ZnBeI4 (I222) by r2SCAN+rVV10 -> electron band mass 0.74 m0
La(CN2)F (P21/m) by DFT-r2SCAN -> electron band mass 1.50 m0
FrIF6 (R-3) by DFT-r2SCAN -> electron band mass 3.30 m0
CuIn5Te8 (C2) by r2SCAN+rVV10 -> electron band mass 0.16 m0